Sn at the Σ7 (321)[-111] symmetric tilt grain boundary in bcc Mo, on the most open Mo site of the GB, 1 solute/0.93 nm²; r²SCAN (remark: this method missed its lab check); segregation energy from a substitutional site in bulk Mo (negative if bound): -0.88 eV